Simulation summary

When Sc2MnAgC (space group P4/mmm) is calculated with LDA (remark: not the ground state; doubtful), the atomic volume is 14.6 Å3/atom.
When Fe3Co2PtNi2 (space group Fmmm) is calculated with EAM (force field), the G_H is 49.26 GPa, the VRH Young's modulus is 134.7 GPa, the Hill-averaged Poisson ratio is 0.367, the polycrystalline longitudinal sound velocity is 4.629 km/s, the speed of sound (shear waves, polycrystal) is 2.121 km/s and the θ_D^el is 316.8 K.
We ran PBEsol on PtAgSn6 (space group R-3) and found that its softest optical mode frequency at q = 0 (negative if unstable) is 32.82 cm⁻¹.
We ran LDA on Pb3F4Br2 (space group P-3m1) and found that its ΔH_f is -2.25 eV per atom.
When Ti3Pt3Ge2Si (space group Imm2) is calculated with PBEsol+DMFT, the largest paramagnetic-state d-shell local moment at long times is 0.042 μ_B and the max. instantaneous d moment is 1.574 μ_B.
We ran rev-vdW-DF2 on V2Zr2Se7Te (space group Pm) and found that its atomic volume is 23.0 Å3/atom.
When Li9NSe3 (space group Pm-3m) is calculated with HLE16, the directional harmonic mean hole mass ⟨1/m_h*⟩⁻¹ is 1.265 m_0 and the optical transition energy (median) is 7.259 eV.
When Y3PbC (space group Pm-3m) (under biaxial strain of -0.8% in the (110) plane) is calculated with r2SCAN, the density ρ is 6.907 g/cm³, the average nearest-neighbor distance ⟨d_NN⟩ is 2.642 Å, the shortest Y nearest-neighbour distance is 2.434 Å, the longest center-to-vertex distance in the Y coordination polyhedron is 2.449 Å and the strain along the (110) plane normal is 0.406 %.
When keatite (SiO2) (+0.75% uniaxial strain parallel to [001]) is calculated with PBEsol, the energy relative to the unstrained structure is -0.034 meV atom⁻¹ and the uniaxial stress σ (positive in tension) is 0.151 GPa.
We ran MACE-MPA-0 (machine-learned potential) on CoAg3Sn4 (space group P-3m1) and found that its softest optical mode frequency at q = 0 (negative if unstable) is 44.78 cm⁻¹.
When Ba2FeCu3Ga10 (space group Cm) (7.5 GPa) is calculated with HSE06, the atomic volume is 17.1 Å3/atom.
We ran r2SCAN on MgTiTe2 (space group P6_3/mmc) and found that its density ρ is 5.681 g/cm³, its average nearest-neighbor distance ⟨d_NN⟩ is 2.873 Å, its cell parameter a is 3.978 Å, its unit cell dimension c is 13.96 Å and its ⟨d_NN⟩ (Ti site, 6-fold coordination) is 2.862 Å.